Computed values

[DD-PBE0 on HSE06 geometries] wurtzite GaN (P63mc), F_N-Fe_Ga associate, charge +2, spin 5/2, about Cs symmetry, nucleus: Ga with 4 N at 1.93 to 1.97 Å, 3.1 Å from the atom with the most spin, mean of 2 alike: e²qQ/h for ⁶⁹Ga = 10.8 MHz, ∫(ρ↑ − ρ↓) dV over the atom's Voronoi cell = 0.010 electrons